First-principles data

Mg3ZnS4 [C2/m], (010)-plane biaxial strain: +2.4%, cell clamped out of plane | GGA-PBEsol | calculated band gap: 1.5 eV
Ge2CO2 [I-4m2] | PBE+D3(BJ) | shear modulus (Hill average): 43.93 GPa | Young's modulus (Hill average): 107.5 GPa | elastic constant C11: 317.8 GPa | elastic constant C12: 2.19 GPa | elastic constant C13: 32.13 GPa
α-SnO [P4/nmm], (001)-plane biaxial strain: +1.6%, cell clamped out of plane | PBE+D3(BJ) | lowest optical phonon at the zone centre (negative if imaginary): 107.0 cm⁻¹
rock salt HfC [Fm-3m], uniaxial strain ε = -3% along [001] | GGA-PBE | density: 12.78 g/cm³ | mean distance to the nearest neighbour: 2.259 Å | shortest distance from C to its first shell of neighbours: 2.259 Å | longest distance from C to its first shell of neighbours: 2.341 Å | mean transverse strain: 0.536 % [measured: unstrained HfC (cubic, Fm-3m): density 12.7 g/cm³]
PbSnO2 [Pma2] | rev-vdW-DF2 | hole mass (harmonic mean over directions): 1.247 m_e
AlSb, same cell size and shape as GaSb | B3PW91 | calculated smallest direct gap: 2.541 eV [measured: AlSb (F-43m): smallest direct gap 2.22 eV (single crystal, 300 K, p-type, electroreflectance)]
ZrPtS4 [P2/m], +3% uniaxial strain along [010], other dimensions held | DFT-LDA (remark: doubtful: it includes the strain energy of another functional's geometry) | energy relative to the unstrained cell: 15.10 meV/atom
LaScGa2O6 [P4/mmm] | RPBE (remark: doubtful) | hole mass (harmonic mean over directions): 1.639 m_e
TiNbN2 [P4/mmm] | GGA-PBE | volume: 10 Å³ per atom
Ge2O3 [P21/c] | GGA-PBE | calculated smallest direct gap: 1.870 eV
Li2NbBiO6 [R3], uniaxial strain ε = +2% along [0001] | HSE06@PBE | calculated smallest direct gap: 3.104 eV
SiSn [C2/c], -1% (001) biaxial strain | GGA-PBE | energy relative to the unstrained cell: 1.732 meV/atom | mean in-plane stress, positive in tension: -1.020 GPa
ZnFe2HfO6 [R3], shear strain of +2.25% between the [0001] and [11-20] directions | GGA-PBE | mean distance to the nearest neighbour: 1.968 Å | shortest distance from O to its first shell of neighbours: 1.945 Å | longest distance from O to its first shell of neighbours: 2.291 Å
AgSnF6 [P-1], -1.5% biaxial strain in the (001) plane | GGA-PBEsol | density of states within about 0.2 eV of the Fermi level: 0.716 states/eV per atom | energy relative to the unstrained cell: 0.760 meV/atom | mean in-plane stress, positive in tension: -0.681 GPa
wurtzite CdSe [P63mc], uniaxial strain ε = +1% along [0001] | rev-vdW-DF2 | energy relative to the unstrained cell: 0.502 meV/atom | uniaxial stress, positive in tension: 0.545 GPa
CuVPCl [Fmm2] | PBE+D3(BJ) (remark: not the ground state) | net moment: 0.0 μB per atom
KLaSn2O6 [P4/mmm], +1% (001) biaxial strain | GGA-PBE | energy relative to the unstrained cell: 2.166 meV/atom | mean in-plane stress, positive in tension: 2.706 GPa
wurtzite CuI, uniaxial strain ε = +3% along [0001] | GGA-PBE | lattice constant a: 4.256 Å | lattice constant c: 7.270 Å | density: 5.546 g/cm³ | mean distance to the nearest neighbour: 2.644 Å | shortest distance from I to its first shell of neighbours: 2.644 Å | mean transverse strain: -0.747 % [measured: unstrained CuI (F-43m): density 5.65 g/cm³ (298 K); unstrained CuI (β (wurtzite), P63mc): a = 4.31 Å (high-temperature phase, stable 402-440 C, high-temperature X-ray diffraction)]
AuAgSb [P4/nmm] | MACE-MPA-0 (machine-learned potential) | lowest optical phonon at the zone centre (negative if imaginary): 44.40 cm⁻¹
Ca2TiSnO6 [P4/mmm] | r2SCANh | calculated smallest direct gap: 3.784 eV
TiMoC2 [Pmm2] | GGA-PBEsol | energy of formation: -0.1 eV per atom
In3GaAl4O12 [R3] | GGA-PBEsol | calculated band gap: 2.7 eV
IrPdGe2 [P21] | GGA-PBEsol | volume: 15 Å³ per atom
Pr3AlC [Pm-3m] | GGA-PBE | energy of formation: -0.3 eV per atom
NaAs [P4/mmm] | rSCAN | density of states within about 0.2 eV of the Fermi level: 0.315 states/eV per atom | mean Fermi velocity: 10.82 10⁵ m/s
HfSn3Se8 [P-3m1], (0001)-plane biaxial strain: -3.6%, cell clamped out of plane | PBE+D3(BJ) | energy relative to the unstrained cell: 28.81 meV/atom | mean in-plane stress, positive in tension: -5.429 GPa
PbMgSe2 [P3m1], pressure: 2 GPa | LAK | hole mass (harmonic mean over directions): 0.573 m_e
MoSTe, sheet, +3% biaxial strain in its plane | SCAN | calculated band gap: 0.7 eV
Pb2Zn3P2O2 [I4/mmm], -2.4% uniaxial strain along [100] | PBE+D3(BJ) | volume: 16 Å³ per atom
CrPC [R-3m] | revTPSS (remark: doubtful: it includes the strain energy of another functional's geometry) | energy of formation: 0.4 eV per atom
CaLaRu2O6 [Fm-3m] | GGA-PBE | calculated band gap: 0.0 eV
BaPbZr2O6 [Pmm2], +3% biaxial strain in the (010) plane | HSE06@PBE | calculated band gap: 4.9 eV